Calculated properties

When a FeRh2Al8(001) slab (Immm) (film 5.3 angstroms in thickness) is calculated with MACE-MPA-0 (machine-learned potential) (remark: not the ground state), the surface energy is 1.51 J/m².
When a HfRuSi(010) slab (Pnma) (film 6.1 angstroms in thickness) is calculated with mBEEF (remark: doubtful: it includes the strain energy of another functional's geometry), the surface energy is 2.55 J/m².
We ran PBEsol on a CaCuIn2(010) slab (Cmcm) (film 5.3 angstroms in thickness) and found that its surface energy is 0.78 J/m².
When a CsKS(100) slab (P4/nmm) (film 7.6 angstroms in thickness) is calculated with PBEsol, the surface energy is 0.27 J/m².
When a SrLa5Au6(100) slab (Cmmm) (film 7.9 angstroms in thickness) is calculated with HISS (remark: doubtful: it includes the strain energy of another functional's geometry), the surface energy is 0.75 J/m².
When the (010) surface of InGaTe3 (Cc) (19.2 Å film) is calculated with r2SCAN, the surface energy is 0.29 J/m².
We ran N12 on a CaAg3In(100) slab (I4mm) (film 4.1 angstroms in thickness) (remark: doubtful: it includes the strain energy of another functional's geometry) and found that its surface energy is 0.72 J/m².
We ran MS-B86bl on a CsHgFCl2(010) slab (P21/m) (film 6.7 angstroms in thickness) (remark: doubtful: it includes the strain energy of another functional's geometry) and found that its surface energy is -0.01 J/m².